First-principles data

compound & system & theory & remark & intensity-weighted mean harmonic frequency [cm-1] \\
\hline
SiO2 (amorphous, surface OH: 4.1 nm⁻²) & band of the bend of OH bonded to Si (mixed with the Si-O stretch of OH bonded to Si; motion of the slab's own bonds; the 3rd highest in wavenumber of 3 such; 3 modes per cell), 1.5 nm² surface cell & rev-vdW-DF2 & such values missed their lab check in r2SCAN+rVV10; one small patch, and a learned potential made the glass; less sure, as it couples to atoms that were held & 837 \\